When Ba2InSbO6 [P4/mmm, #123] is calculated with TPSS (remark: doubtful: it includes the strain energy of another functional's geometry), the E_form is -2.2 eV/atom. When TaIrCu4 [F-43m, #216] is calculated with SCAN+rVV10, the density of states within about 0.2 eV of the Fermi energy is 0.197 states/eV per atom. We ran DFT (LDA) on CrV2CN2 [Fmmm, #69] and found that its magnetic moment per atom is 0.0 Bohr magnetons per atom. We ran optPBE-vdW on Mo2Cr3Fe [R-3m] and found that its density of states within about 0.2 eV of the Fermi energy is 1.451 states/eV per atom.